NaPd2O4 (Pm) was studied in Slack's formula on PBEsol's elastic constants, where its lattice thermal conductivity at 300 K by Slack's formula equals 2.0 W/(m K).
SrTa2O6 (P4/mmm) was studied in Slack's formula on r²SCAN's elastic constants, where its lattice thermal conductivity at 300 K by Slack's formula equals 14.4 W/(m K).
SrZrSiO5 (C2/c) was studied in Slack's formula on r²SCAN's elastic constants, where its lattice thermal conductivity at 300 K by Slack's formula equals 5.0 W/(m K).
Cs2PdAs2 (Cmcm) was studied in Slack's formula on r²SCAN+rVV10's elastic constants, where its lattice thermal conductivity at 300 K by Slack's formula equals 0.7 W/(m K).